DFT results

Compound	Symmetry	Case	Functional	Surface energy [J m⁻²]
B₂NiTa	#62	(101) surface, no spin	r2SCAN meta-GGA	3.1